According to r²SCAN, v_P^{×} (3-fold site) in La2Ni3P4 [No. 115] (36-atom cell, chemical potentials of the pure elements) has a defect formation enthalpy ΔHf of 2.07 eV. At the r²SCAN level, v_In^{×} in ordered In0.4Al0.6Sb [No. 119] (30-atom cell, chemical potentials of the pure elements) shows a defect formation enthalpy ΔHf of 3.03 eV. According to r2SCAN+SOC, v_Te^{×} (site 1 of 6) in ordered Cd0.625Zn0.375Se0.25Te0.75 [No. 160] (48-atom cell, chemical potentials of the pure elements) (remark: doubtful: it includes the strain energy of another functional's geometry) has a defect formation enthalpy ΔHf of 2.43 eV. At the r2SCAN+SOC level, a neutral Y vacancy (next to 1 Bi, 7 Mg and 6 Y) in Mg5Y6Bi [Immm] (24-atom cell, from the pure elements) (remark: doubtful: it includes the strain energy of another functional's geometry) shows a defect formation enthalpy ΔHf of 1.60 eV. According to r²SCAN, v_Co^{×} (next to 10 Co and 2 Ni) in Co8Ni [No. 139] (27-site supercell, μ_Co at the Co-rich limit) has a defect formation enthalpy ΔHf of 1.70 eV. At the optB88-vdW level, H_i^{×} in Hf6CN2 [No. 162] (27-atom cell, chemical potentials of the pure elements) (remark: doubtful: it includes the strain energy of another functional's geometry) shows a defect formation enthalpy ΔHf of -1.11 eV. At the PBEsol level, Li_i^{×} in ordered Mg0.125Zn0.875O [No. 5] (32-atom cell, chemical potentials of the pure elements) shows a defect formation enthalpy ΔHf of -0.46 eV. At the r²SCAN level, Rh_Pd^{×} in Sc4Rh2PdZn [No. 166] (32-atom cell, chemical potentials of the pure elements) shows a defect formation enthalpy ΔHf of -0.35 eV. At the r2SCAN+rVV10 level, Al_Nb^{×} in NbWAlC [No. 164] (32-atom cell, chemical potentials of the pure elements) (remark: doubtful: it includes the strain energy of another functional's geometry) shows a defect formation enthalpy ΔHf of 1.64 eV. At the r2SCAN+SOC level, v_P^{×} in In4N3P [No. 156] (32-atom cell, chemical potentials of the pure elements) (remark: doubtful: it includes the strain energy of another functional's geometry) shows a defect formation enthalpy ΔHf of 0.46 eV. At the r²SCAN level, v_Ge^{×} in SrNiSn2Ge [No. 107] (25-atom cell, chemical potentials of the pure elements) shows a defect formation enthalpy ΔHf of 1.24 eV. According to r2SCAN+SOC, a neutral Ar interstitial in Tl2ZrSe3 [P21/m] (24-atom cell, from the pure elements) (remark: doubtful: it includes the strain energy of another functional's geometry) has a defect formation enthalpy ΔHf of 1.86 eV. At the r²SCAN level, As_Al^{×} (site 4 of 4) in Al4N2PAs [No. 160] (32-atom cell, chemical potentials of the pure elements) shows a defect formation enthalpy ΔHf of 3.54 eV. According to HSE06, a neutral F vacancy (site 3 of 3) in ZnInF5 [C2/c] (28-atom cell, from the pure elements) (remark: doubtful: it includes the strain energy of another functional's geometry) has a defect formation enthalpy ΔHf of 4.67 eV. According to PET-OMat-S (machine-learned potential), a neutral As vacancy in PtPd8As2 [P-1] (33-atom cell, from the pure elements) has a defect formation enthalpy ΔHf of 2.05 eV. At the HSE06 level, v_Ti^{×} in TiCu3S4 [No. 215] (32-atom cell, chemical potentials of the pure elements) (remark: doubtful: it includes the strain energy of another functional's geometry) shows a defect formation enthalpy ΔHf of 6.65 eV. According to HSE06, v_Sr^{×} in SrCa2Ga2 [No. 127] (30-atom cell, chemical potentials of the pure elements) (remark: doubtful: it includes the strain energy of another functional's geometry) has a defect formation enthalpy ΔHf of 0.95 eV. At the HSE06 level, a neutral Au vacancy (site 1 of 4) in Au7Sb3 [P-1] (30-atom cell, Au-rich) (remark: doubtful: it includes the strain energy of another functional's geometry) shows a defect formation enthalpy ΔHf of -0.09 eV. At the PET-OMat-S (machine-learned potential) level, v_Sn^{×} in CrPd6Sn [No. 123] (32-atom cell, chemical potentials of the pure elements) shows a defect formation enthalpy ΔHf of 3.03 eV. At the r²SCAN level, a neutral Se-on-S antisite (site 1 of 5) in CdZn5S5Se [Cm] (36-atom cell, from the pure elements) shows a defect formation enthalpy ΔHf of 0.35 eV. According to PET-OMat-S (machine-learned potential), As_Ti^{×} (5-fold site) in ScTi3As2 [No. 107] (30-atom cell, chemical potentials of the pure elements) has a defect formation enthalpy ΔHf of 2.22 eV. According to PBEsol, a neutral Mn-on-In antisite in Zr6MnIn2 [P-62m] (27-atom cell, from the pure elements) has a defect formation enthalpy ΔHf of 1.59 eV. According to r²SCAN, v_Ir^{×} in Y2IrNi [No. 225] (32-atom cell, chemical potentials of the pure elements) has a defect formation enthalpy ΔHf of 1.95 eV. At the r2SCAN+rVV10 level, Ag_Cu^{×} in L12 AgCu3 (32-site supercell, μ_Ag at the Ag-rich limit) (remark: doubtful: it includes the strain energy of another functional's geometry) shows a defect formation enthalpy ΔHf of 0.30 eV.